Simulation summary

HSE06 hybrid DFT gives interstitial Co in wurtzite GaN (P63mc) (charge +1, spin 1, about C3v symmetry) a spin population summed over all Co atoms of 1.83 electrons, a spin population summed over all Ga atoms of 0.02 electrons and a spin population summed over all N atoms of 0.15 electrons.
PBEsol on HSE06 geometries predicts that a Co substitutional on Hf in monoclinic hafnium oxide (charge state +1, total spin 1, approximate point group C1) (remark: a lower, rearranged state exists; the ground state is unsure; another electronic state than HSE06's) has a spin population summed over all Co atoms of 1.08 electrons, a spin population summed over all Hf atoms of -0.01 electrons and a spin population summed over all O atoms of 0.93 electrons.